Simulation summary

With transition-state theory on rev-vdW-DF2//r2SCAN+rVV10 (no better than guessing on published processes), we obtain for the initial uptake of bis(ethylbenzene)molybdenum after the inhibitor ethanol (100 Pa; a full layer wherever it stays) on bare Mo(110) versus amorphous SiO2 with 4.1 OH per nm² (precursor at 10 Pa) (remark: this method missed its lab check on sticking probabilities; first steps on ideal surfaces, not a film's selectivity; one patch of a glass that a learned potential made; the limits are for a further step that takes 1 s or no time; the slab has a lower form; this approach missed its lab check on selectivity; uptake on Mo(110) is rough; uptake on SiO2 is rough) a lower bound on the uptake rate on Mo(110) relative to that on SiO2 at 150 °C, as log10 of -7.5, a lower bound on the uptake rate on Mo(110) relative to that on SiO2 at 250 °C, as log10 of -6.1, a lower bound on the uptake rate on Mo(110) relative to that on SiO2 at 350 °C, as log10 of -5.2, a log10(uptake rate on Mo(110) / uptake rate on SiO2) at 150 °C, upper limit of -5.1, a log10(uptake rate on Mo(110) / uptake rate on SiO2) at 250 °C, upper limit of -1.6 and a log10(uptake rate on Mo(110) / uptake rate on SiO2) at 350 °C, upper limit of 0.9.